Computed values

Formula & Symmetry & System & Theory & Remark & Result \\
\hline
Ca₆SeTe₅ & C2/m & - & DFT (r2SCAN) & - & θ_D^el 267.3 K \\
tetragonal CoO₆OsSr₂ & - & (100) surface plane, 11.0 Å thick film & DFT (r2SCAN) & doubtful: the run may have ended in a false, metastable or unconverged electronic or spin state & ionization potential (IP) 4.58 eV \\